Calculated properties

When PoSe3 (space group Im-3m) is calculated with RPA@r2SCAN, the mixing energy relative to Po and Se in the Pm-3m structure is -21.85 meV per atom.